DFT results

formula	system	theory	remark	ΔE$_{seg}$ from a substitutional site in bulk Al$_3$Sc (negative = attractive) [eV]
Mn substituting for Al at the Σ5 (310)[001] symmetric tilt grain boundary in L12 Al3Sc	substituting on the most open Al site, one solute atom per 1.06 nm²	r2SCAN meta-GGA	not checked against measurements	-0.06